Simulation summary

Within the Bethe-Salpeter equation (on r2SCAN's bands), LiPbOBr (space group Pnma) (gap: HSE06) is found to have a BSE binding energy of the lowest singlet exciton of 0.424 eV, an energy offset ΔE of the lowest optically bright exciton from the lowest singlet state of 0.000 meV, a first bright exciton's total oscillator strength of 0.52 per nm³, a lowest bright exciton oscillator strength for optimally polarised light of 1.6 per nm³ and an exciton singlet–triplet splitting of 276.1 meV. Within the Bethe-Salpeter equation (on r2SCAN's bands), Lu2Hf5O13 (space group P1) is found to have a BSE binding energy of the lowest singlet exciton of 0.758 eV, an energy offset ΔE of the lowest optically bright exciton from the lowest singlet state of 296 meV, a first bright exciton's total oscillator strength of 0.19 per nm³, a lowest bright exciton oscillator strength for optimally polarised light of 0.6 per nm³ and an exciton singlet–triplet splitting of 43.5 meV. Within the Bethe-Salpeter equation (on r2SCAN's bands), Cs3SbS4 (space group Cmc21) (gap: HSE06) is found to have a BSE binding energy of the lowest singlet exciton of 1.475 eV, an energy offset ΔE of the lowest optically bright exciton from the lowest singlet state of 494 meV, an energy of the first non-dark singlet exciton relative to the lowest singlet of 494 meV, a first bright exciton's total oscillator strength of 0.23 per nm³, a lowest bright exciton oscillator strength for optimally polarised light of 0.7 per nm³ and an exciton singlet–triplet splitting of 337.3 meV. Sr2NbO3N (space group Cmc21) was studied in the Bethe-Salpeter equation (on r2SCAN's bands), where its BSE binding energy of the lowest singlet exciton equals 0.378 eV, its energy offset ΔE of the lowest optically bright exciton from the lowest singlet state equals 0.000 meV, its energy of the first non-dark singlet exciton relative to the lowest singlet equals 0.000 meV, its first bright exciton's total oscillator strength equals 0.73 per nm³, its lowest bright exciton oscillator strength for optimally polarised light equals 2.2 per nm³ and its exciton singlet–triplet splitting equals 121.1 meV. Within the Bethe-Salpeter equation (on r2SCAN's bands), SrBe2(PO4)2 (space group P-3) (gap: HSE06) is found to have a BSE binding energy of the lowest singlet exciton of 1.160 eV, an energy offset ΔE of the lowest optically bright exciton from the lowest singlet state of 0.000 meV, a first bright exciton's total oscillator strength of 0.20 per nm³, a lowest bright exciton oscillator strength for optimally polarised light of 0.3 per nm³ and an exciton singlet–triplet splitting of 169.9 meV. Within the Bethe-Salpeter equation (on r2SCAN's bands), NaHSO4 (sodium bisulphate) (space group Cc) is found to have a BSE binding energy of the lowest singlet exciton of 1.665 eV, an energy offset ΔE of the lowest optically bright exciton from the lowest singlet state of 1176 meV, an energy of the first non-dark singlet exciton relative to the lowest singlet of 0.000 meV, a first bright exciton's total oscillator strength of 0.18 per nm³, a lowest bright exciton oscillator strength for optimally polarised light of 0.5 per nm³ and an exciton singlet–triplet splitting of 377.1 meV. scheelite-type lead(II) molybdate was studied in the Bethe-Salpeter equation (on r2SCAN's bands), where its BSE binding energy of the lowest singlet exciton equals 0.532 eV, its energy offset ΔE of the lowest optically bright exciton from the lowest singlet state equals 0.000 meV, its first bright exciton's total oscillator strength equals 4.32 per nm³, its lowest bright exciton oscillator strength for optimally polarised light equals 6.5 per nm³ and its exciton singlet–triplet splitting equals 129.8 meV. Within the Bethe-Salpeter equation (on r2SCAN's bands), CsTlF3 (space group C2/m) (gap: HSE06) is found to have a BSE binding energy of the lowest singlet exciton of 0.995 eV and an exciton singlet–triplet splitting of 508.3 meV. Within the Bethe-Salpeter equation (on r2SCAN's bands), LiAlO2 (lithium metaaluminate) (space group P63mc) (gap: HSE06) is found to have a BSE binding energy of the lowest singlet exciton of 0.745 eV, an energy offset ΔE of the lowest optically bright exciton from the lowest singlet state of 0.000 meV, a first bright exciton's total oscillator strength of 10.20 per nm³, a lowest bright exciton oscillator strength for optimally polarised light of 15.3 per nm³ and an exciton singlet–triplet splitting of 177.7 meV. K3AcBr6 (space group R-3) was studied in the Bethe-Salpeter equation (on r2SCAN's bands), where its BSE binding energy of the lowest singlet exciton equals 1.670 eV, its energy offset ΔE of the lowest optically bright exciton from the lowest singlet state equals 192 meV, its first bright exciton's total oscillator strength equals 0.22 per nm³, its lowest bright exciton oscillator strength for optimally polarised light equals 0.3 per nm³ and its exciton singlet–triplet splitting equals 223.4 meV. MgHfF6 (space group Fm-3m) was studied in the Bethe-Salpeter equation (on r2SCAN's bands), where its BSE binding energy of the lowest singlet exciton equals 3.579 eV, its energy offset ΔE of the lowest optically bright exciton from the lowest singlet state equals 733 meV, its first bright exciton's total oscillator strength equals 0.54 per nm³, its lowest bright exciton oscillator strength for optimally polarised light equals 0.5 per nm³ and its exciton singlet–triplet splitting equals 331.0 meV. KF (space group Fm-3m) (gap: G0W0) was studied in the Bethe-Salpeter equation (on r2SCAN's bands), where its BSE binding energy of the lowest singlet exciton equals 1.741 eV, its energy offset ΔE of the lowest optically bright exciton from the lowest singlet state equals 0.000 meV, its first bright exciton's total oscillator strength equals 8.35 per nm³, its lowest bright exciton oscillator strength for optimally polarised light equals 8.3 per nm³ and its exciton singlet–triplet splitting equals 217.0 meV. When it is measured, the exciton binding energy is 0.9 eV (tightly bound (Frenkel) exciton). Within the Bethe-Salpeter equation (on r2SCAN's bands), Ba4S3Cl2 (space group R-3m) (gap: HSE06) is found to have a BSE binding energy of the lowest singlet exciton of 0.575 eV, an energy offset ΔE of the lowest optically bright exciton from the lowest singlet state of 0.000 meV, a first bright exciton's total oscillator strength of 0.10 per nm³, a lowest bright exciton oscillator strength for optimally polarised light of 0.2 per nm³ and an exciton singlet–triplet splitting of 96.2 meV. La2MgO4 (space group Cmce) (gap: HSE06) was studied in the Bethe-Salpeter equation (on r2SCAN's bands), where its BSE binding energy of the lowest singlet exciton equals 0.392 eV, its energy of the first non-dark singlet exciton relative to the lowest singlet equals 0.000 meV and its exciton singlet–triplet splitting equals 14.3 meV. K4Ac7Cl25 (space group Pm) was studied in the Bethe-Salpeter equation (on r2SCAN's bands), where its BSE binding energy of the lowest singlet exciton equals 1.479 eV, its energy of the first non-dark singlet exciton relative to the lowest singlet equals 178 meV and its exciton singlet–triplet splitting equals 65.0 meV. Within the Bethe-Salpeter equation (on r2SCAN's bands), Rb2AlTi2BO8 (space group P3) (gap: HSE06) is found to have a BSE binding energy of the lowest singlet exciton of 2.089 eV, an energy offset ΔE of the lowest optically bright exciton from the lowest singlet state of 235 meV, a first bright exciton's total oscillator strength of 0.73 per nm³, a lowest bright exciton oscillator strength for optimally polarised light of 1.1 per nm³ and an exciton singlet–triplet splitting of 284.5 meV.